Simulation summary

Crystal; Theory; Remark; Effective work function [eV]
interface between Pt3Sc and amorphous HfO2; r2SCAN; "a learned potential made the glass; this method failed a lab check: effective work function on HfO₂"; 4.511
interface between Au3W and amorphous Al2O3; r2SCAN; "a learned potential made the glass; this method failed a lab check: effective work function on HfO₂"; 4.830
interface between crystalline Ir3Al and amorphous Al2O3, with 2 O/nm² at the interface; r2SCAN; "a learned potential made the glass; this method failed its lab check"; 5.139
interface between crystalline Nb3TaC4 and amorphous Al2O3, with 2 O/nm² at the interface; r2SCAN; "a learned potential made the glass; this method failed its lab check"; 4.980